Simulation summary

[DFT (r2SCAN)] Y4ZrZn5 in P4/mmm: C11 = 104 GPa, C12 = 53.3 GPa, C13 = 56.8 GPa, C33 = 107 GPa, C44 = 53.2 GPa, C66 = 53.8 GPa